{"formula": "NbHfN2", "sg": "P-6m2, #187", "case": "B at the N position (next to 3 Hf and 3 Nb), 1 of 24 replaced", "xc": "r²SCAN+SOC", "remark": "doubtful: it includes the strain energy of another functional's geometry", "substitution energy E_sub [eV]": 2.10}
{"formula": "WMoS3Se", "sg": "P-3m1", "case": "As substituting for Se, 1 in 6", "xc": "SCAN+rVV10", "remark": "doubtful: it includes the strain energy of another functional's geometry", "substitution energy E_sub [eV]": 1.53}
{"formula": "zinc gallate (ZnGa2O4)", "sg": "Imma, #74", "case": "Al at the Zn position, 1 of 4 replaced", "xc": "r²SCAN-L", "remark": "doubtful: it includes the strain energy of another functional's geometry", "substitution energy E_sub [eV]": -2.51}
{"formula": "TaV2MoO6", "sg": "P1", "case": "F substituting for O (site 2 of 2), 1 in 18", "xc": "HSE", "remark": "doubtful: it includes the strain energy of another functional's geometry", "substitution energy E_sub [eV]": 1.55}
{"formula": "AlMnCr", "sg": "I4mm, #107", "case": "Nb at the Cr position, 1 of 9 replaced", "xc": "HSE", "substitution energy E_sub [eV]": -0.70}
{"formula": "Ag2Ga2Se3Te", "sg": "C2", "case": "P substituting for Se (site 1 of 2), 1 in 12", "xc": "HSE", "remark": "doubtful: a missing or small moment may come from starting with too little spin, or none", "substitution energy E_sub [eV]": 1.85}
{"formula": "SnInI3", "sg": "Cmcm, #63", "case": "Se at the I position (site 2 of 2), 1 of 18 replaced", "xc": "GGA-PBEsol", "substitution energy E_sub [eV]": 0.98}
{"formula": "SrNi4In2", "sg": "I4/mcm", "case": "Al substituting for In, 1 in 8", "xc": "rev-vdW-DF2", "remark": "doubtful: it includes the strain energy of another functional's geometry", "substitution energy E_sub [eV]": -0.68}
{"formula": "Co6MgP4", "sg": "P-6m2, #187", "case": "Te at the P position (9-fold site), 1 of 12 replaced", "xc": "HSE", "remark": "doubtful: it includes the strain energy of another functional's geometry", "substitution energy E_sub [eV]": 3.60}
{"formula": "stannite copper zinc silicon sulfide", "sg": "I-42m, #121", "case": "Cl at the S position, 1 of 16 replaced", "xc": "r²SCAN+D3(BJ)-ATM", "remark": "doubtful: it includes the strain energy of another functional's geometry", "substitution energy E_sub [eV]": 2.14}
{"formula": "Hf2TiCN2", "sg": "P-3m1", "case": "Nb substituting for Hf, 1 in 8", "xc": "MACE-MPA-0 (machine-learned potential)", "substitution energy E_sub [eV]": 1.35}
{"formula": "D88 pentatitanium trisilicide", "case": "Ag at the Ti position (8-fold site), 1 of 30 replaced", "xc": "HSE", "substitution energy E_sub [eV]": 2.87}
{"formula": "ZnCaF5", "sg": "C2/c, #15", "case": "Hg at the Zn position, 1 of 4 replaced", "xc": "HSE", "substitution energy E_sub [eV]": 1.12}
{"formula": "ScGe2TaO8", "sg": "I-4, #82", "case": "Nb at the Ta position, 1 of 4 replaced", "xc": "r²SCAN+rVV10", "remark": "doubtful: it includes the strain energy of another functional's geometry", "substitution energy E_sub [eV]": 0.77}
{"formula": "SrLiP", "sg": "P-6m2, #187", "case": "Bi at the Sr position, 1 of 8 replaced", "xc": "HSE", "substitution energy E_sub [eV]": 2.78}
{"formula": "L12 Ni3Ge", "sg": "Pm-3m", "case": "Rh substituting for Ge, 1 in 8", "xc": "DFT-LDA", "remark": "doubtful: it includes the strain energy of another functional's geometry", "substitution energy E_sub [eV]": 2.34}